Calculated properties

With r2SCAN, we obtain for monoclinic Ag4Cu2Al7In [Cm] (well-separated dopants) a minimum distance between the two indium atoms of 4.947 Å.

Calculations on the (010) surface of Y5HfP6 [C2/m] (11.7 Å film) with PBEsol yield an electronic DOS in a window of about ±0.2 eV centered on the Fermi energy of 0.225 states/eV per atom.

With optB88-vdW, we obtain for monoclinic In2GaAl2As5 [C2] a direction-averaged hole mass m_h (harmonic mean) of 0.121 mₑ.

Calculations on a (100)-oriented surface of tetragonal ZrTaSi [P4/nmm] (slab thickness = 3.8 Å) with HISS yield a theoretical VBM–CBM gap of 0.0 eV.

Calculations on the (10-10) surface of CsVI3 [P63/mmc] (6.9 Å film) with mBEEF (remark: not the ground state) yield an E_vac − E_VBM of 4.2 eV.

With r²SCAN+SOC, we obtain for a neutral interstitial hydrogen atom in orthorhombic La3Bi2Te [Immm] (pure-element reservoirs, 30-atom supercell) (remark: doubtful: it includes the strain energy of another functional's geometry) an E_f of 0.1 eV.

Calculations on rhombohedral ScFe6Ge4 [R-3m] with BEEF-vdW (remark: not the ground state) yield an electronic DOS in a window of about ±0.4 eV centered on the Fermi energy of 0.843 states/eV per atom, a spin polarization around the Fermi energy of -23.75 % and a largest local spin magnetic moment μ_spin of 2.291 μ_B.

With GW (G₀W₀@r²SCAN), we obtain for a neutral O interstitial in Y6RuI10 [P-1] (34-atom cell) (remark: doubtful) a theoretical widest gap in the density of states around E_F of 1.001 eV.

Calculations on a (100)-oriented surface of monoclinic BaCoTe2O8 [C2/m] (slab thickness = 8.5 Å) with HSE06 yield a net spin moment of 0.2 μB/atom.

With HSE06, we obtain for a (001) film of WCr (~13 Å slab cut parallel to {110} of the cubic parent structure, with V occupying the outermost Cr sites) an electronic DOS in a window of about ±0.2 eV centered on the Fermi energy of 0.481 states/eV per atom.

With PBEsol, we obtain for Ge substituting for Al in tau-MnAl [P4/mmm] (1 in 16) (remark: doubtful: it relaxed to a cell whose proportions differ from the given one's by over 8%) a substitutional energy of 0.2 eV.

With HSE06, we obtain for Ca2IrRh3 [R-3m] an electronic DOS in a window of about ±0.4 eV centered on the Fermi energy of 0.525 states/eV per atom.

Calculations on monoclinic Zn3GaAlN4 [Cc] with r2SCAN yield an a of 14.27 Å, a b-axis length of 6.442 Å and a lattice constant c of 5.643 Å.

With r²SCAN+D3(BJ), we obtain for a sheet of Bi5SbSe2Te7 [Cm] (2 layers) (remark: doubtful) an EA of 4.5 eV.

With r2SCAN, we obtain for the (11-20) surface of HfZrTi2N4 [R-3m] (6.2 Å film) an electronic DOS in a window of about ±0.2 eV centered on the Fermi energy of 0.539 states/eV per atom.

With r2SCAN, we obtain for trigonal InSiCN [P3m1] an atomic volume of 13 A^3/atom.